WC run on Ta4WMo3 (C2/m) (remark: doubtful: it includes the strain energy of another functional's geometry) finished: energy relative to the Pmmm order = 0.281 meV/atom
RPA@r2SCAN run on W2NiPt (P4/mmm) finished: energy relative to the Pmmm order = -11.11 meV/atom
optPBE-vdW run on LaYMnRh2 (Imm2) (remark: doubtful: it includes the strain energy of another functional's geometry) finished: energy relative to the Pmmm order = -2.726 meV/atom
rVV10 run on Cr2Ru5Rh5 (P-4m2) (remark: doubtful: it includes the strain energy of another functional's geometry) finished: energy relative to the Pmmm order = -1.024 meV/atom
DFT-r2SCAN run on Au3AgBi2In2 (Cm) (remark: doubtful: it includes the strain energy of another functional's geometry) finished: energy relative to the Pmmm order = -90.40 meV/atom
r2SCAN+SOC run on HfZr2TiN4 (Pmm2) (remark: doubtful: it includes the strain energy of another functional's geometry) finished: energy relative to the Pmmm order = -9.969 meV/atom